Simulation summary

Calculations on vanadium incorporated on the Si sublattice next to antisite Si on the C sublattice in 4H-carborundum (4H polytype, charge 0, spin 1/2, on the quasi-cubic site of C and the quasi-cubic site of Si, about C1 symmetry, nucleus: V with 4 C at 1.90 to 2.40 Å and 2 Si at 2.28 to 2.61 Å, part of the defect and with the most spin) with DD-PBE0 on HSE06 geometries (remark: not checked against measurements) yield a quadrupole coupling eQVzz/h of ⁵¹V of 3.74 MHz.

Calculations on vanadium incorporated on the Hf sublattice in hafnon (hafnium orthosilicate) (charge -1, spin 1, about Cs symmetry, nucleus: V with 7 O at 2.01 to 2.28 Å, part of the defect and with the most spin) with r2SCAN on HSE06 geometries (remark: not checked against measurements) yield a quadrupole coupling eQVzz/h of ⁵¹V of 8.22 MHz.

With r2SCAN on HSE06 geometries, we obtain for vanadium (V, which isn't a vacancy) on Ti's site in rutile TiO2 in P42/mnm (charge -1, spin 1, about D2h symmetry, nucleus: V with 6 O at 2.00 to 2.01 Å, part of the defect and with the most spin) (remark: not checked against measurements) a quadrupole coupling eQVzz/h of ⁵¹V of 6.65 MHz.

With hybrid DFT (HSE06), we obtain for vanadium incorporated on the Mg sublattice in magnesia (charge +1, spin 1, about D4h symmetry, nucleus: V with 6 O at 2.02 to 2.08 Å, part of the defect and with the most spin) (remark: not checked against measurements) a quadrupole coupling eQVzz/h of ⁵¹V of 8.59 MHz and a field-gradient asymmetry η of 0.00.